Simulation summary

Ba₄SiGeO₈ [No. 31], pressurized to 16 GPa
functional: HSE06
min. optical phonon freq. at Γ (imag. as negative): 69.25 cm^-1